DFT results

Calculations on a near-interface As vacancy at Al2O3 on As-terminated In0.5Ga0.5As(001) (d = 6.8 Å from interface 1 on the In0.5Ga0.5As side, upper In0.5Ga0.5As (001) face with As termination contacting Al2O3, 2×Ga + 2×In coordination) with TASK (remark: one site in one model; includes a wider rearrangement of the stack; the same calculation in HSE06 missed its lab check) yield an effective correlation energy U_eff at charge state -1 of 0.33 eV.

Calculations on V_W in the near-interface region of amorphous HfO2 on a WS2 monolayer (z = 3.1 Å into the ML WS2 from interface 2, site with 6 S nearest neighbours) with TASK (remark: one site in one model; the carrier is trapped on other atoms nearby; not converged with the cell's size; the same calculation in HSE06 missed its lab check) yield an effective correlation energy U_eff at charge state +1 of -0.55 eV, an effective correlation energy U_eff at charge state 0 of 0.58 eV and an effective correlation energy U_eff at charge state -3 of 0.62 eV.

With HISS, we obtain for C on Si's site near the interface of nitrided SiO2 on the polar faces of 4H-SiC (1.1 Å into the 4H-SiC from interface 2, the C face, (000-1), of 4H-SiC against nitrided SiO2, at a site bonded to 2 C + 2 N) (remark: one site in one model; its depth differs with its charge; the same calculation in HSE06 missed its lab check) an effective correlation energy U_eff at charge state -3 of -0.05 eV.

Calculations on interstitial oxygen near the interface between amorphous HfO2 and the underlying amorphous InGa3Zn2O8 (0.0 Å into amorphous HfO2 from interface 2, bonded to 2 O at charge +2 and to 2 Hf + 1 In + 1 Zn at charge -2) with HISS (remark: one site in one model; the defect moves or rebonds away from this site; its depth differs with its charge; the same calculation in HSE06 missed its lab check) yield an effective correlation energy U_eff at charge state +1 of 0.75 eV.

Calculations on H at an interstitial site near the interface between (001)-oriented silicon and its SiO2 overlayer in model 2 (1.3 Å from interface 1 into the Si, q = +1: bonded to 2 Si, q = -1: bonded to 1 Si) with r2SCAN meta-GGA (remark: one site in one model; the same calculation in HSE06 missed its lab check) yield an effective correlation energy U_eff at charge state 0 of 0.34 eV.

Calculations on interstitial oxygen near the interface between amorphous Al2O3 and the underlying amorphous InGaZnO4 (site in a-Al2O3 at 0.9 Å from interface no. 2, bound to 2 O in the +2 state and to 3 Al in the -2 state) with HSE06 hybrid DFT (remark: one site in one model; not converged with the cell's size; this method missed its lab check) yield an effective correlation energy U_eff at charge state -1 of -0.77 eV.

With TASK, we obtain for interstitial Si near the interface of Si4O5N2 on Si(001) (depth 0.3 Å in amorphous Si4O5N2 measured from interface 1, bonds to 1 N and 3 Si in the +2 charge state and to 1 O and 2 Si in the -2 state) (remark: one site in one model; includes a wider rearrangement of the stack; the defect moves or rebonds away from this site; a charge may be bound only by the small cell; the same calculation in HSE06 missed its lab check) an effective correlation energy U_eff at charge state -1 of -0.61 eV.

Calculations on a vacant N site near the interface of Si3N4 on both polar faces of GaN (2.2 Å into amorphous Si3N4 from interface 2 (N face, (000-1), of GaN), site bonded to 3 Si) with TASK (remark: one site in one model; not converged with the cell's size; the same calculation in HSE06 missed its lab check) yield an effective correlation energy U_eff at charge state 0 of 0.63 eV.

Calculations on V_N near the HfO2/GaN(0001) interface (d = 1.5 Å from interface 1 into GaN, (0001) Ga-face of GaN abutting HfO2, NN: 4 Ga) with HISS (remark: one site in one model; not converged with the cell's size; the same calculation in HSE06 missed its lab check) yield an effective correlation energy U_eff at charge state -1 of 1.19 eV and an effective correlation energy U_eff at charge state -2 of 0.02 eV.

With TASK, we obtain for V_O near the SiO2/GaN(1-100) interface (2-coordinated site (all Si) in amorphous SiO2, 2.3 Å away from interface 1) (remark: one site in one model; the same calculation in HSE06 missed its lab check) an effective correlation energy U_eff at charge state +1 of -0.54 eV.

With HISS, we obtain for an interstitial H defect in the near-interface region of an amorphous Al2O3/bixbyite In2O3(001) stack (site in a-Al2O3 at 4.9 Å from interface no. 2, bound to 1 O in the +1 state and to 2 Al in the -1 state) (remark: one site in one model; its depth differs with its charge; the same calculation in HSE06 missed its lab check) an effective correlation energy U_eff at charge state 0 of -3.27 eV.

With r2SCAN meta-GGA, we obtain for interstitial H near the interface of SiO2 on relaxed Si0.5Ge0.5(001) (0.3-Å depth in Si0.5Ge0.5 relative to interface 1, 2 Si first neighbours at q = +1 versus 1 at q = -1) (remark: one site in one model; the same calculation in HSE06 missed its lab check) an effective correlation energy U_eff at charge state 0 of -0.39 eV.

With TASK, we obtain for an O vacancy near the interface of amorphous HfO2 on amorphous Al2O3 (4.1 Å into the amorphous HfO2 from interface 1, at a site bonded to 3 Hf) (remark: one site in one model; the same calculation in HSE06 missed its lab check) an effective correlation energy U_eff at charge state 0 of 1.30 eV and an effective correlation energy U_eff at charge state -1 of 0.16 eV.

With HISS, we obtain for a Si vacancy near the interface of pseudomorphic Si0.5Ge0.5 on Si(001) (4.8 Å into the Si from interface 1, at a site bonded to 4 Si) (remark: one site in one model; a nearby site is lower; a lower state of another sort isn't counted; the same calculation in HSE06 missed its lab check) an effective correlation energy U_eff at charge state +1 of 0.28 eV.

Calculations on a Si vacancy near the SiO2/Si0.75Ge0.25(110) interface (Si0.75Ge0.25 strained to Si) (0.8 Å into Si0.75Ge0.25 from interface no. 2, site having 1 O and 3 Si atoms as bonding partners) with HISS (remark: one site in one model; includes a wider rearrangement of the stack; its rebonding leaves an atom further out short of a bond; not converged with the cell's size; the same calculation in HSE06 missed its lab check) yield an effective correlation energy U_eff at charge state +1 of -0.26 eV and an effective correlation energy U_eff at charge state 0 of 1.75 eV.

Calculations on a-Ga2O3:O_i (site where the 0 charge state forms a peroxide anion, each O coordinated to two Ga, at 1.97 and 1.98 Å for one O and 1.94 and 1.95 Å for the other) with r2SCAN meta-GGA (remark: a learned potential made the glass; not checked against measurements, and a related check on crystals missed; a single hole may be bound too weakly; one site in one model; includes a lasting rearrangement of the glass) yield an effective Hubbard correlation energy U of the defect of -0.28 eV.

With r2SCAN meta-GGA, we obtain for near-interfacial V_O in an amorphous La2O3/HfO2 bilayer, both layers amorphous (layer: amorphous La2O3, distance from interface 1: 0.5 Å, bonded atoms: 1 Hf + 3 La) (remark: one site in one model; the same calculation in HSE06 missed its lab check) an effective correlation energy U_eff at charge state 0 of 0.45 eV and an effective correlation energy U_eff at charge state -1 of 0.34 eV.

With TASK, we obtain for a vacant Al site near the interface of SiO2 on both polar faces of Al0.25Ga0.75N (d = 3.1 Å from interface 1 on the Al0.25Ga0.75N side, metal-polar Al0.25Ga0.75N (0001) contacting SiO2, 4×N coordination) (remark: one site in one model; not converged with the cell's size; the same calculation in HSE06 missed its lab check) an effective correlation energy U_eff at charge state -1 of 0.85 eV.

Calculations on N on O's site near the interface of amorphous Al2O3 on amorphous InGa3Zn2O8 (5.2 Å into the amorphous Al2O3 from interface 1, at a site bonded to 4 Al) with HSE06 hybrid DFT (remark: one site in one model; not converged with the cell's size; this method missed its lab check) yield an effective correlation energy U_eff at charge state 0 of 0.44 eV.

Calculations on an N vacancy near the interface of Al2O3 on Al0.25Ga0.75N(0001) (0.9 Å into the Al0.25Ga0.75N from interface 2, the N face, (000-1), of Al0.25Ga0.75N against Al2O3, at a site bonded to 1 Al + 3 Ga) with HISS (remark: one site in one model; the same calculation in HSE06 missed its lab check) yield an effective correlation energy U_eff at charge state +1 of 2.72 eV and an effective correlation energy U_eff at charge state 0 of 0.41 eV.

With HISS, we obtain for Ga vacancy near the pseudomorphic Al0.5Ga0.5N/GaN(0001) interface (GaN side of interface 1, the Ga-face (0001) of GaN facing Al0.5Ga0.5N, 1.0 Å in, 4 N neighbours) (remark: one site in one model; a broken-symmetry spin state; the same calculation in HSE06 missed its lab check) an effective correlation energy U_eff at charge state 0 of 0.53 eV.

Calculations on an As vacancy near the pseudomorphic Al0.25Ga0.75As/GaAs(001) interface (7.8 Å into Al0.25Ga0.75As from interface no. 2, site having 1 Al and 3 Ga atoms as bonding partners) with HISS (remark: one site in one model; not converged with the cell's size; the same calculation in HSE06 missed its lab check) yield an effective correlation energy U_eff at charge state -1 of 0.43 eV and an effective correlation energy U_eff at charge state -2 of -0.06 eV.

With DD-PBE0, we obtain for a-InGaZnO (In:Ga:Zn = 1:2:1) with one O atom replaced by N (mean value over the sites) (remark: a learned potential made the glass; not checked against measurements, and a related check on crystals missed; a single hole may be bound too weakly) an effective Hubbard correlation energy U of the defect of 0.10 eV.

With HISS, we obtain for As on Ga's site near the interface of Al2O3 on As-terminated GaAs(001) (8.1 Å into the GaAs from interface 2, the lower As-terminated (001) face of GaAs against Al2O3, at a site bonded to 4 As) (remark: one site in one model; the same calculation in HSE06 missed its lab check) an effective correlation energy U_eff at charge state +1 of 0.38 eV.

With r2SCAN meta-GGA, we obtain for interstitial carbon near the 4H-SiC(0001)/Al2O3 interface (3.1 Å into the amorphous Al2O3 from interface 1, the Si face, (0001), of 4H-SiC against Al2O3, bonded to 1 Al + 2 O at charge +2, bonded to 4 Al at charge -4) (remark: one site in one model; includes a wider rearrangement of the stack; its depth differs with its charge; the same calculation in HSE06 missed its lab check) an effective correlation energy U_eff at charge state -1 of 0.28 eV.

Calculations on a near-interface O vacancy in a-SiO2/β-Ga2O3(-201) (1.7 Å into β-Ga2O3 from interface 1, site bonded to 3 Ga) with HSE06 hybrid DFT (remark: one site in one model; a nearby site is lower; a lower state of another sort isn't counted; not converged with the cell's size; this method missed its lab check) yield an effective correlation energy U_eff at charge state +1 of -0.30 eV.

Calculations on interstitial O near the interface of amorphous HfO2 on amorphous SiO2 (6.0 Å into the amorphous HfO2 from interface 1, bonded to 2 O at charge +2, bonded to 3 Hf at charge -2) with HSE06 hybrid DFT (remark: one site in one model; includes a wider rearrangement of the stack; the defect moves or rebonds away from this site; not converged with the cell's size; its depth differs with its charge; this method missed its lab check) yield an effective correlation energy U_eff at charge state 0 of 0.35 eV and an effective correlation energy U_eff at charge state -1 of -0.58 eV.

With HSE06 hybrid DFT, we obtain for interstitial O near the interface of amorphous SiO2 on amorphous InGaZnO4 (5.7 Å into the amorphous InGaZnO4 from interface 1, bonded to 1 In + 1 O + 1 Zn at charge +2, bonded to 2 Ga + 1 In + 1 Zn at charge -2) (remark: one site in one model; includes a wider rearrangement of the stack; the defect moves or rebonds away from this site; not converged with the cell's size; its depth differs with its charge; this method missed its lab check) an effective correlation energy U_eff at charge state -1 of -0.99 eV.

Calculations on a Si vacancy near the interface of Si3N4 on Si(001) (5.4 Å into the Si from interface 1, at a site bonded to 4 Si) with HSE06 hybrid DFT (remark: one site in one model; this method missed its lab check) yield an effective correlation energy U_eff at charge state +1 of 0.00 eV, an effective correlation energy U_eff at charge state 0 of 1.08 eV and an effective correlation energy U_eff at charge state -1 of 0.16 eV.

With TASK, we obtain for H interstitial near the Ge(001) interface with SiO2 (site in a-SiO2 at 2.4 Å from interface no. 2, bound to 1 O in the +1 state and to 1 H in the -1 state) (remark: one site in one model; the defect moves or rebonds away from this site; its depth differs with its charge; the same calculation in HSE06 missed its lab check) an effective correlation energy U_eff at charge state 0 of 0.10 eV.

With TASK, we obtain for an As vacancy near the pseudomorphic In0.5Ga0.5P/GaAs(001) interface (7.7 Å into the GaAs from interface 1, site bonded to 4 Ga) (remark: one site in one model; the same calculation in HSE06 missed its lab check) an effective correlation energy U_eff at charge state +2 of -0.36 eV, an effective correlation energy U_eff at charge state +1 of 1.09 eV and an effective correlation energy U_eff at charge state 0 of -0.09 eV.

Calculations on V_Si near the interface of SiO2 on a strain-relaxed Si0.25Ge0.75(001) substrate (1.0 Å into the Si0.25Ge0.75 from interface 1, at a site bonded to 1 Ge + 1 O + 2 Si) with TASK (remark: one site in one model; a nearby site is lower; a lower state of another sort isn't counted; includes a wider rearrangement of the stack; its rebonding leaves an atom further out short of a bond; the same calculation in HSE06 missed its lab check) yield an effective correlation energy U_eff at charge state 0 of 0.56 eV.